DFT results

According to harmonic transition-state theory on optB88-vdW//rev-vdW-DF2, the dissociation of adsorbed HCl into adsorbed Cl and H on Ir(111) with 5.8 preadsorbed CO per nm² (periodic surface cell of 1.03 square nanometres) (remark: the same calculation in rev-vdW-DF2 missed its lab check on clean surfaces' barriers; any barrier to entering the layer is left out) has a log10 of the reactive sticking coefficient at 300 °C, neglecting site blocking by the layer of -0.3.
At the harmonic transition-state theory on r²SCAN+rVV10//rev-vdW-DF2 level, the reaction Ru(dmpd)2* → Ru(CH3C(CH)CHC(CH2)CH3)(dmpd)* + H* on Ru(0001) precovered with 3.8 NH per nm² (1.59 nm² cell, dmpd: 2,4-dimethylpentadienyl) (remark: the same calculation in rev-vdW-DF2 missed its lab check on clean surfaces' barriers; the barrier may be too low, as DFT didn't follow the whole path; any barrier to entering the layer is left out; may be too fast, as any rise to the separated fragments isn't counted) shows a log10 of the reactive sticking coefficient at 300 °C, neglecting site blocking by the layer of 0.0.
At the harmonic transition-state theory on r²SCAN+rVV10//rev-vdW-DF2 level, AlH3* → AlH2* + H* on Al/Ir-terminated IrAl(110) (remark: the same calculation in rev-vdW-DF2 missed its lab check on barriers) shows a log10 of the reactive sticking coefficient at 300 °C of 0.0.
According to harmonic transition-state theory on optB88-vdW//rev-vdW-DF2, the elementary step MoF6* → MoF5* + F* on NH-covered Mo(110) with 10.7 preadsorbed NH per nm² (periodic surface cell of 1.12 square nanometres) (remark: the same calculation in rev-vdW-DF2 missed its lab check on clean surfaces' barriers; any barrier to entering the layer is left out; DFT didn't follow the whole path; may be too fast, as any rise to the separated fragments isn't counted) has a log10 of the reactive sticking coefficient at 300 °C, neglecting site blocking by the layer of 0.0.
At the harmonic transition-state theory on optB88-vdW//rev-vdW-DF2 level, N2H4* → 2 NH2* on Cl-precovered Rh(111) (6.0 Cl/nm²) (periodic surface cell of 1.01 square nanometres) (remark: the same calculation in rev-vdW-DF2 missed its lab check on clean surfaces' barriers; the barrier may be too low, as DFT didn't follow the whole path; any barrier to entering the layer is left out) shows a log10 of the reactive sticking coefficient at 300 °C, neglecting site blocking by the layer of 0.0.
At the harmonic transition-state theory on RPBE//rev-vdW-DF2 level, the reaction Ni(acac)2* → Ni(CH3C(O)CC(CH3)O)(acac)* + H* on Al/Ni-terminated NiAl(110) precovered with 1.8 acac per nm² (1.64 nm² cell, acac: acetylacetonate) (remark: may be too fast, as any rise to the separated fragments isn't counted) shows a log10 of the reactive sticking coefficient at 300 °C, neglecting site blocking by the layer of -29.8.
At the harmonic transition-state theory on r²SCAN+rVV10//rev-vdW-DF2 level, the reaction SiH2I2* → SiHI2* + H* on Si-terminated tetragonal MoSi2(112) precovered with 16.9 Si per nm² (1.24 nm² cell) (remark: the same calculation in rev-vdW-DF2 missed its lab check on clean surfaces' barriers; the layer has a lower arrangement that the search missed; the surface itself rearranges; counts from the reactant's rearranged layer; a lower path, on which other bonds change too, may exist) shows a log10 of the reactive sticking coefficient at 300 °C of -1.4.
According to harmonic transition-state theory on r²SCAN+rVV10//rev-vdW-DF2, the reaction Cu(hfac)2* → Cu(hfac)* + hfac* on Al-terminated θ-CuAl2(001) precovered with 2.7 C2H5 per nm² (1.83 nm² cell, hfac: hexafluoroacetylacetonate) (remark: the same calculation in rev-vdW-DF2 missed its lab check on clean surfaces' barriers; the surface itself rearranges; DFT didn't follow the whole path; may be too fast, as any rise to the separated fragments isn't counted) has a log10 of the reactive sticking coefficient at 300 °C, neglecting site blocking by the layer of 0.0.
At the harmonic transition-state theory on rev-vdW-DF2 level, AlFI2* → AlFI* + I* on Al/Rh-terminated RhAl(110) (remark: this method missed its lab check on barriers) shows a log10 of the reactive sticking coefficient at 300 °C of 0.0.
According to harmonic transition-state theory on RPBE//rev-vdW-DF2, the reaction Si2H6* → SiH3SiH2* + H* on Si-terminated CoSi2(111) precovered with 6.3 CH2CHCH2 per nm² (periodic surface cell of 1.12 square nanometres) (remark: the surface itself rearranges; the search may have missed a lower arrangement of the layer; the barrier may be too low, as DFT didn't follow the whole path; a lower path may have been missed) has a log10 of the reactive sticking coefficient at 300 °C, neglecting site blocking by the layer of -28.5.
At the harmonic transition-state theory on optB88-vdW//rev-vdW-DF2 level, the reaction SiF2* → SiF* + F* on Si-terminated C54-TiSi2(111) precovered with 17.6 Si per nm² (1.36 nm² cell) (remark: the same calculation in rev-vdW-DF2 missed its lab check on clean surfaces' barriers; the layer has a lower arrangement that the search missed; the barrier may be far too high, as the path may not begin at the reactant's lowest pose; the surface itself rearranges; the layer rearranges into a lower form than its reference; the search may have missed a lower arrangement of the layer) shows a log10 of the reactive sticking coefficient at 300 °C of 0.0.